e + Nb(NH₂)₂ → NH₂ + Nb(NH₂)+ + 2e (dissociative ionization, gas phase) by B2GP-PLYP-D3(BJ)//ωB97X-D3(BJ) (remark: not checked against measurements) -> thermodynamic energy threshold E_thr at 0 K 10.58 eV
reaction C₅F₁₀O(g) + e⁻ → CF₃C(O)C(CF₃)₂⁺(g, loosely bound complex) + F(g) + 2e⁻, parent molecule: perfluoro(3-methyl-2-butanone) by B2GP-PLYP-D3(BJ)//ωB97X-D3(BJ) (remark: this method's mean absolute error is over its lab check's limit) -> thermodynamic energy threshold E_thr at 0 K 11.97 eV
gas-phase dissociative electron attachment e⁻ + HfCl3(OtBu) → HfCl3 + OtBu⁻ by ωB97M-V//ωB97X-D3(BJ) (remark: not checked against measurements) -> thermodynamic energy threshold E_thr at 0 K 3.75 eV
the gas-phase dissociative electron attachment e⁻ + CF2=CFCH=CH2 → CH2CHCFCF + F⁻, parent molecule: 1,1,2-trifluoro-1,3-butadiene by PBE0-D3(BJ)//ωB97X-D3(BJ) (remark: not checked against measurements) -> thermodynamic energy threshold E_thr at 0 K 2.19 eV